DFT results

Q: What does CCSD(T)//ωB97X-D3(BJ) give for electron-impact ion-pair formation from gas-phase AsH(SiH3) giving rearranged As(SiH3)⁺ and H⁻ (remark: not checked against measurements)?
A: The thermochemical threshold energy at 0 K is 10.54 eV.

Q: What does RPBE + a Boltzmann size-effect model give for NaTl-type LiZn in #227 (grain-boundary-free, perfectly rough surfaces (p = 0), orientationally averaged) (remark: not checked against measurements; its bulk resistivity comes from a calculation that missed its lab check)?
A: The square-wire resistivity at 295 K (5 nm wide) is 26.3 μΩ cm, the square-wire resistivity at 295 K (10 nm wide) is 17.4 μΩ cm, the square-wire resistivity at 295 K (20 nm wide) is 12.9 μΩ cm and the square-wire resistivity at 295 K (50 nm wide) is 10.4 μΩ cm.

Q: What does r²SCAN+rVV10 give for an individual Pt atom on the (111) surface of Pd (remark: this method missed its lab check on barriers; the slab's magnetism may be an artefact)?
A: The hopping diffusion barrier in the easiest direction is 0.156 eV.

Q: What does HSE06 give for a substitutional Mn impurity at the Hf site in monoclinic HfO2 in #14 (charge 0, spin 3/2, about C1 symmetry, nucleus: O with 1 Mn at 1.86 Å and 2 Hf at 2.08 to 2.09 Å, 1.86 Å from the atom with the most spin)?
A: The principal ¹⁷O hyperfine value (smallest in size) is -3.55 MHz, the principal ¹⁷O hyperfine value (middle in size) is -7.36 MHz, the principal ¹⁷O hyperfine value (largest in size) is 13.7 MHz and the core-polarization part of the isotropic ¹⁷O hyperfine coupling is -2.93 MHz.

Task: estimate the HSE06-D3(BJ)//r²SCAN+rVV10 result for the reaction Si-H* + TaCl5 → Si-TaCl4* + HCl (ligand exchange on a hydrogen-ended surface) on Si(100)-(2×1), with one H on each dimer atom (1.18 nm² cell) (remark: its k-points omit Γ, so the gap may be too wide).
Answer: computed gap of the thin slab with its surface states (before the step) 2.12 eV, highest occupied level of the slab (before the step, relative to vacuum) -5.50 eV, lowest unoccupied level of the slab (before the step, relative to vacuum) -3.38 eV, computed gap of the thin slab with its surface states (at the transition state) 1.68 eV, computed gap of the thin slab with its surface states (after the step, with any gaseous product gone) 1.74 eV and highest occupied level of the slab (after the step, with any gaseous product gone, relative to vacuum) -5.54 eV

Q: What does r²SCAN+rVV10 give for silver cluster (n = 6) on a monolayer WSe2 support (lowest-energy isomer identified, without surface reaction) (remark: this method missed its lab check)?
A: The binding energy per atom against isolated adatoms (positive if bound) is 1.21 eV, the energy per atom relative to the bulk metal is 1.25 eV, the binding energy per atom against free atoms (positive if bound) is 1.92 eV, the energy to split into adsorbed clusters of 4 and 2 atoms is 2.33 eV and the energy to split into adsorbed clusters of 3 and 3 atoms is 2.71 eV.

Q: What does harmonic transition-state theory on RPBE//rev-vdW-DF2 give for the reaction CH2NH2* → CH2* + NH2* on Si-terminated TaSi2(10-12)?
A: The log10 of the forward rate constant in s⁻¹ (200 °C) is 2.3, the log10 of the forward rate constant in s⁻¹ (300 °C) is 4.3 and the log10 of the forward rate constant in s⁻¹ (400 °C) is 5.8.

Task: estimate the harmonic transition-state theory on RPBE//rev-vdW-DF2 result for the reaction TaNBr4* → TaNBr3* + Br* on N-terminated ε-TaN(10-11).
Answer: log10 of the forward rate constant in s⁻¹ (200 °C) 10.3, log10 of the forward rate constant in s⁻¹ (300 °C) 10.6, log10 of the forward rate constant in s⁻¹ (400 °C) 10.9 and log10 of the backward rate constant in s⁻¹ (300 °C, per site at unit coverages) -2.2

Task: estimate the rev-vdW-DF2 result for CH3C(CH)NH2/Rh(111).
Answer: shortest bond from adsorbate C to surface Rh 2.01 Å, shortest bond from adsorbate N to surface Rh 2.12 Å, longest C-C bond length within the adsorbate 1.51 Å and C-N bond length within the adsorbate 1.47 Å

Q: What does ωB97M-V//ωB97X-D3(BJ) give for gas-phase ligand exchange between Rh(CH2CHCH2)3 and BCl3 to form Rh(CH2CHCH2)2Cl and BCl2CH2CHCH2 (remark: not checked against measurements)?
A: The transition-state enthalpy at 298 K (relative to the separated reactants, singlet path, step 1 of 2) is -16.7 kJ/mol.

Task: estimate the rev-vdW-DF2//r²SCAN+rVV10 result for the reaction O-[C3H9Si]* + HfCpCl3 → O-Hf(C5H5)Cl2* + [C3H9Si]Cl (HfCpCl3 = trichloro(cyclopentadienyl)hafnium) at a full inhibitor layer of (dimethylamino)trimethylsilane (bound by SiMe3(NMe2) + H* → SiC3H9* + C2H7N; 2.8 per nm²), less one molecule per cell, on amorphous SiO2 with 4.1 OH per nm² (1.45 nm² cell) (remark: not checked against measurements; one patch of a glass that a learned potential made; the slab has a lower form).
Answer: transition-state energy (relative to the separated reactants) 1.37 eV, activation barrier (from the adsorbed state) 2.05 eV, reaction energy (from the separated reactants to the adsorbed products) 0.31 eV and reaction energy (from the separated reactants to the separated products) -0.04 eV

Q: What does r²SCAN+rVV10 give for a surface O atom (bonded to H and Zr; accepting an H bond from O; 0.8 Å above the adsorbate-free surface's top heavy atom) beside intact adsorbed iPrOH on hydroxylated (-111) surface of monoclinic ZrO2 with 4.5 bridging OH groups per nm² (θ = 0.75 nm⁻²) (remark: a bond of the surface opens)?
A: The bond length O-H is 0.96 Å, the bond length O-Zr is 2.13 Å and the hydrogen-bond length from H to its acceptor (accepted from O) is 1.46 Å.

Q: What does optB88-vdW//rev-vdW-DF2 give for the reaction CHOH* → CH* + OH* on Mo/N-terminated β-Mo2N(001) (remark: not checked against measurements; the program warned about an electronic state)?
A: The reaction energy (each species adsorbed separately) is -1.70 eV.

Q: What does RPBE give for an isolated Pt atom on Ru(0001) precovered with 1 ML of fcc-site H (adsorbate–surface reactions permitted) (remark: the same calculation in r2SCAN+rVV10 missed its lab check; it reacts with the surface, and a lower structure may well be missing)?
A: The binding energy against the free atom (positive if bound) is 3.76 eV.

Q: What does HSE06 give for YNiGa4 in #63 (r2SCAN-optimized geometry with lattice parameters a < c < b)?
A: The product ρλ of resistivity and mean free path (constant mean free path, along a) is 12.9 ×10⁻¹⁶ Ω m², the product ρλ of resistivity and mean free path (constant mean free path, along b) is 25.6 ×10⁻¹⁶ Ω m², the product ρλ of resistivity and mean free path (constant mean free path, along c) is 14.7 ×10⁻¹⁶ Ω m² and the product ρλ of resistivity and mean free path (constant mean free path, from the conductivity's mean over directions) is 16.3 ×10⁻¹⁶ Ω m².

Task: estimate the PBEsol on r²SCAN geometries result for the coherent twin boundary on (111) in GaP in #216 (rotational twin, εxx = εyy = +2% (x, y in the twin plane)).
Answer: step in an electron's potential energy across the fault (going towards the cation face) 0.000 eV

Task: estimate the scalar-relativistic r²SCAN result for an isolated neutral He–V atom pair (Φ = V/VC, with VC the bare-nucleus Coulomb repulsion, lowest electronic state found) (remark: not checked against measurements).
Answer: screening function (0.05 Å apart) 0.702, screening function (0.07 Å apart) 0.624, screening function (0.1 Å apart) 0.530, screening function (0.125 Å apart) 0.468, screening function (0.15 Å apart) 0.418 and screening function (0.2 Å apart) 0.340

Q: What does r²SCAN with semicore states give for an O atom (bonded to 1 In, 1 Ga and 1 Zn at 1.88 to 2.01 Å) in amorphous InGaZnO4 of low density (5.24 g/cm³) (defect-free, quenched sample 3) (remark: such values missed their lab check; a learned potential made the glass)?
A: The quadrupole coupling C_Q of ¹⁷O is 5.78 MHz.

Q: What does B2GP-PLYP-D3(BJ)//ωB97X-D3(BJ) give for vapor-phase Ag(NH3) splitting into one silver atom and NH3 (remark: not checked against measurements)?
A: The bond dissociation energy at 0 K is 0.23 eV.

Q: What does r²SCAN+rVV10 give for a zero-bias (short-circuit) FE-Hf0.5Zr0.5O2(001) (Pca2_1) capacitor with two NiO2-terminated LaNiO3(001) contacts (8 cation planes thick, ordered alloy, cubic perovskite LaNiO3 strained to fit the film, abrupt single-domain model, polarization counted from cubic fluorite, at the interface that the polarization points toward) (remark: not checked against measurements; the electrode is strained by up to 6.2%; an electrode reconstructed)?
A: The areal density of contacts from the film's Zr to the electrode's O is 11.4 per nm², the shortest length of contacts from the film's Zr to the electrode's O is 2.28 Å, the mean length of contacts from the film's Zr to the electrode's O is 2.36 Å, the areal density of contacts from the film's Hf to the electrode's Ni is 11.4 per nm², the shortest length of contacts from the film's Hf to the electrode's Ni is 2.89 Å and the mean length of contacts from the film's Hf to the electrode's Ni is 3.09 Å.

Task: estimate the r2SCAN result for 4H-SiC:P (P63mc, [P] = 1.3×10²¹ cm⁻³, 2.78% of Si sites) (periodic array of neutral dopants, site beside 4 C (quasi-cubic), at the undoped r2SCAN lattice, site symmetry 3m) (remark: not checked against measurements; another form is close in energy, and other methods may prefer it).
Answer: mean nearest-neighbor distance of P 1.825 Å, shortest nearest-neighbor distance of P 1.823 Å, longest nearest-neighbor distance of P 1.826 Å, displacement of P from the lattice site 0.00 Å, mean nearest-neighbor distance of the replaced atom in the undoped host 1.885 Å and mean linear lattice strain if the cell were freed -0.083 %

Q: What does HSE06-D3(BJ)//r²SCAN+rVV10 give for the etch step (*NH)2(*O)SiF + HF(g) → (*NH)2SiF2 + *OH (HF breaking the Si-O back bond) on amorphous Si2N2O with surface concentrations [NH2] = 1.7 nm⁻², [OH] = 3.4 nm⁻² and [NH] = 3.4 nm⁻² (site: Si, initial bonds (Å): F 1.59, O 1.64, N 1.69, N 1.71, bond broken: 1.64 Å, cell area: 1.18 nm²) (remark: r2SCAN+rVV10 missed its lab check on barriers; its edge-sharing tetrahedra may be unusually reactive; one patch of a glass that a learned potential made; one site of one small amorphous model; the surface is metastable, as it has a lower form)?
A: The activation barrier (from the adsorbed state) is 1.45 eV, the transition-state energy (relative to the separated reactants) is 1.04 eV and the reverse barrier is 1.65 eV.

Task: estimate the r2SCAN result for the coherent twin boundary on (10-11) in Sc in P63/mmc (remark: rough).
Answer: expansion normal to the fault 0.02 Å

Task: estimate the LAK on r²SCAN geometries result for an In atom (neighbours O at 2.11, 2.14, 2.20, 2.20 and 2.23 Å; H at 1.90 Å; nearest metal In at 3.11 Å; 1.9 Å from the defect) at interstitial H (charge -1; as H on metal; nearest metals In at 1.9 Å, In at 2.0 Å, In at 2.8 Å, In at 2.8 Å and In at 3.3 Å) in glassy In2O3 (remark: such values missed their lab check, which had only other elements; a learned potential made the glass; usually not the lowest form at this charge).
Answer: quadrupole coupling C_Q of ¹¹⁵In 78 MHz and field-gradient asymmetry η 0.58